Simulation summary

r2SCAN+U gives orthorhombic Pt2PdNiO6 [Cmmm] a total magnetic moment per atom of 0.0 Bohr magnetons per atom.

DFT-HSE06 predicts that Ac2ZnZrO6 [C2/m] has a total magnetic moment per atom of 0.0 Bohr magnetons per atom.

r2SCAN, on the structure from rev-vdW-DF2 gives orthorhombic Tl2GeBr4Cl2 [Imm2] an optical relative permittivity at the r²SCAN level of 4.65.

DFT-r2SCAN gives tetragonal SrHF [P4/nmm] a G-modulus of 25 GPa and an elastic modulus of 64 GPa.

DFT-r2SCAN predicts that cubic AgMg6Gd [Fm-3m] has a largest atom-resolved magnetic moment of 7.83 Bohr magnetons, a μ0M of 0.62 T, a modulus of the electron spin polarization P(EF) of 31 % and an energy by which FM order is favored over the best competing order of 242 meV per magnetic atom.

r2SCAN+rVV10 fit to orders, Monte Carlo predicts that tetragonal CrMnRbTe2 [I-4m2] (transition: Curie) has a TC (energy-mapping method) of 421 K.

r2SCAN+rVV10 gives tetragonal UK2O4 [I4/mmm] a calculated smallest direct band-gap energy Eg,dir of 2.30 eV.

r2SCAN+U gives monoclinic NbFeI6 [C2] a theoretical density of 4.82 g/cm^3 and a decomposition energy ΔEd (compound minus competing phases) of 17 meV atom⁻¹.